First-principles data

formula  symmetry  case  theory  remark  result
hafnium orthosilicate  I41/amd  interstitial tungsten atom  r2SCAN  the spin is unsure; a lower state may be missing  local moment on the W atom (charge +1, in its PAW sphere) 0.87 μB; local moment on the W atom (charge -1, in its PAW sphere) 0.80 μB
ordered In0.125Al0.875N  Cm  tungsten incorporated on the indium sublattice, atomically ordered alloy  r2SCAN  the spin is unsure  local moment on the W atom (charge +1, in its PAW sphere) 1.57 μB; local moment on the W atom (charge 0, in its PAW sphere) 1.95 μB; local moment on the W atom (charge -1, in its PAW sphere) 2.35 μB
YAl3N4  Cm  tungsten incorporated on the yttrium sublattice, atomically ordered alloy  r2SCAN  the spin is unsure  local moment on the W atom (charge 0, in its PAW sphere) 0.80 μB